First-principles data

According to RPBE, Bi diffusion along the coincidence interface of Cu(111) with Si-terminated 3C-SiC(111) (matched at 13:9 surface cells, rotated by 13.9°, SiC strained by -1.4% and -1.4%) (remark: the same calculation in r2SCAN missed its lab check; an idealized interface) has an energy of the substitutional Bi above the most stable state of Bi there of 0.00 eV and an energy of the pair of substitutional Bi and a vacancy on Cu sites above the most stable state of Bi there of 0.48 eV.